DFT results

compound, symmetry, system, functional, theoretical band gap [eV]
CdZn₅S₄Se₂, "P3m1, #156", "[0001], [112̄0] shear strain component = +6.75%", r²SCAN, 1.87
Ca₂PbTe₃, "Immm, #71", -, DD-RSH-CAM, 2.27
AuF, "I4₁/amd, #141", -, r²SCAN, 0.71
Cd₂Sn₂SSe₂Te, "Pmm2, #25", with the lattice vectors of Sn₂Pb₂SSe₂Te, HSE, 0.00